Simulation summary

Crystal  Symmetry  System  Method  Result
Al3Ca2  Immm, orthorhombic  -  SOGGA  density of states within about 0.2 eV of the Fermi level 0.633 states/eV per atom
Nb10MnRe  I4/mmm  -  r2SCAN meta-GGA  density 9.478 g/cm³; mean distance to the nearest neighbour 2.785 Å; lattice constant a 4.553 Å; lattice constant c 19.78 Å; mean distance from Mn to its 8 nearest neighbours 2.746 Å; mean distance from Re to its 8 nearest neighbours 2.746 Å
ordered Hf0.5Ti0.5SSe  C2/m, monoclinic  -  rVV10  formation energy -1.37 eV per atom
ordered Mg0.75Cd0.25Se  R-3m, rhombohedral  -  r2SCAN meta-GGA  formation energy -1.25 eV per atom
Al2AuAgO4  P-6m2, hexagonal  +1% uniaxial strain along [0001]  PBEsol+D3  energy relative to the unstrained cell 1.627 meV/atom; uniaxial stress, positive in tension 4.736 GPa
ZrTiAs  I4/mmm  -  DFT (PBEsol)  volume 17.2 Å³ per atom
BiCd2ScO6  R3, rhombohedral  on the lattice of ScZn2BiO6  DFT (PBEsol)  static dielectric constant 16.1
AgCd3Nb5Ta  Amm2, orthorhombic  -  DFT (PBEsol)  volume 18.2 Å³ per atom
InIr2Ta  I4/mmm, tetragonal  -  BLYP  volume 17.3 Å³ per atom
CoBaSO  P21/m, monoclinic  -  PBEsol+SOC  net magnetic moment 0.00 μB per atom
HfZnN2  P3m1, trigonal  +3% uniaxial strain along [0001]  rMS-RPBEl  volume 12.4 Å³ per atom
ordered CdGe0.5Si0.5As2  I-42m, tetragonal  -  r²SCAN+SOC  density of states within about 0.2 eV of the Fermi level 0.119 states/eV per atom